First-principles data

* CrCo3 [Pm-3m, cubic]: PBEsol D(E) averaged from about 0.2 eV below to about 0.2 eV above E_F 1.466 states/eV per atom, average electron speed at the Fermi level 2.109 10⁵ m/s
* Zn2C [P-3m1, trigonal]: HSE06 D(E) averaged from about 0.2 eV below to about 0.2 eV above E_F 0.226 states/eV per atom, average electron speed at the Fermi level 7.580 10⁵ m/s
* MgLaGe2 [P4/mmm, tetragonal]: rev-vdW-DF2 D(E) averaged from about 0.2 eV below to about 0.2 eV above E_F 0.495 states/eV per atom, average electron speed at the Fermi level 6.843 10⁵ m/s
* GaAlNAs [P3m1]: PBEsol D(E) averaged from about 0.2 eV below to about 0.2 eV above E_F 0.081 states/eV per atom
* Ca2AgAl7 [P4mm, tetragonal]: r²SCAN D(E) averaged from about 0.2 eV below to about 0.2 eV above E_F 0.213 states/eV per atom
* Nb2Ru [P-3m1, trigonal], external pressure of 2 GPa: r2SCAN+D3(BJ) D(E) averaged from about 0.2 eV below to about 0.2 eV above E_F 0.430 states/eV per atom
* Y3AgGa2 [P4/mmm]: PBEsol D(E) averaged from about 0.2 eV below to about 0.2 eV above E_F 0.685 states/eV per atom, Voigt–Reuss–Hill shear modulus 31.73 GPa, VRH Young's modulus 83.12 GPa, stiffness matrix element C11 103.1 GPa, stiffness matrix element C12 45.76 GPa, stiffness matrix element C13 66.88 GPa
* Fe5Al4Si [P4/mmm, tetragonal]: PBEsol D(E) averaged from about 0.2 eV below to about 0.2 eV above E_F 1.014 states/eV per atom, spin polarization near E_F -56.24 %, Voigt–Reuss–Hill shear modulus 119.5 GPa, VRH Young's modulus 299.4 GPa, stiffness matrix element C11 315.0 GPa, stiffness matrix element C12 152.5 GPa
* SrAuZn [Imma, orthorhombic]: HSE06 D(E) averaged from about 0.2 eV below to about 0.2 eV above E_F 0.496 states/eV per atom
* CuPtO3 [R-3, rhombohedral]: r²SCAN D(E) averaged from about 0.2 eV below to about 0.2 eV above E_F 0.806 states/eV per atom
* Cu5In [C2/m, monoclinic]: PBEsol D(E) averaged from about 0.2 eV below to about 0.2 eV above E_F 0.320 states/eV per atom
* PtNiSi [P3m1, trigonal], +3.6% axial strain in the [1-100] direction: vdW-DF-C09 (remark: doubtful: it relaxed to a cell whose proportions differ from the given one's by over 8%) D(E) averaged from about 0.2 eV below to about 0.2 eV above E_F 0.490 states/eV per atom, E(ε) − E(0) 5.802 meV per atom, uniaxial stress σ (positive in tension) 3.262 GPa